Calculated properties

Ga2S3 (monolayer, structure type α-In2Se3), at -4% biaxial strain, in a form that is polar, but stacked as AbBaC, on the polar form's lattice
functional: GGA-PBEsol
remark: not checked against measurements
energy relative to the polar form: 14.98 meV per 5-atom cell

In2S3 (monolayer, structure type α-In2Se3), in a form that is polar, but stacked as AbBaC, on its own relaxed lattice
functional: GGA-PBEsol
remark: not checked against measurements
energy relative to the polar form: 6.19 meV per 5-atom cell

an α-In2Se3-type monolayer of In2Se3, at -1% biaxial strain, in a form with sixfold metals and the middle anion centred (AbCaB), on the polar form's lattice
functional: DFT-LDA
remark: not checked against measurements
energy relative to the polar form: 8.08 meV per 5-atom cell

Ga2Se3 (monolayer, structure type α-In2Se3), at -1% biaxial strain, in a form with sixfold metals and the middle anion centred (AbCaB), on the polar form's lattice
functional: DFT-LDA
remark: not checked against measurements; the gap closes away from the polar form, so it's sensitive to the k-mesh
energy relative to the polar form: 291.38 meV per 5-atom cell